Simulation summary

Compound  Case  Theory  Remark  Binding energy offset of the hafnium 4f7/2 photoemission peak from the substrate's own peak [eV]  ΔBE_initial(Hf 4f7/2) vs. substrate peak [eV]  Final-state (screening) contribution to the Hf 4f7/2 binding energy shift from the substrate line [eV]
surface-hydroxylated m-HfO2(-111) (2.3 OH_t and 2.3 OH_br per nm²)  surface Hf atom (bonded to 7 O; 1.6 Å below the adsorbate-free surface's top heavy atom) beside intact adsorbed NMe3, surface coverage 0.76 nm⁻²  r²SCAN ΔSCF on r²SCAN+rVV10 geometries  its lab check passed, but had no case like this; less sure for a transition metal in a compound  0.30  0.18  0.12